Calculated properties

* KAgZn3O4 (Cm), +0.8% biaxial strain in the (010) plane: MACE-MPA-0 (machine-learned potential) (remark: without LO-TO splitting) highest zone-center phonon 515 cm-1
* L21 MnRh₂Al: optB88-vdW (remark: without LO-TO splitting) highest zone-center phonon 306 cm-1
* orthorhombic Al1 As1 B2 P2 (Imm2, no. 44), biaxially strained by -0.5% in the (100) plane: GGA-PBEsol energy relative to the unstrained cell 0.735 meV/atom, mean in-plane stress, positive in tension -1.529 GPa
* orthorhombic Ir5 Ta1 (Cmmm, no. 65): r²SCAN lowest optical phonon at the zone centre (negative if imaginary) 115.9 cm⁻¹
* kotulskite (PdTe) (P63/mmc), -2.25% uniaxial strain along [0001]: AM05 density of states within about 0.2 eV of the Fermi level 0.512 states/eV per atom, mean Fermi velocity 5.948 10⁵ m/s, energy relative to the unstrained cell 4.254 meV/atom, uniaxial stress, positive in tension -2.957 GPa
* hexagonal Cu1 Pt5 (P6̄2m, no. 189): PET-OMat-S (machine-learned potential) lowest optical phonon at the zone centre (negative if imaginary) 50.21 cm⁻¹
* TiRuNiAl (P4mm), on the lattice of TiRuRhAl: OFR2 density of states within about 0.2 eV of the Fermi level 0.541 states/eV per atom, mean Fermi velocity 3.024 10⁵ m/s
* AcLaTl2Se2S2 (P2/m), +2.25% shear strain between [010] and [100]: PBEsol+SOC calculated band gap 1.76 eV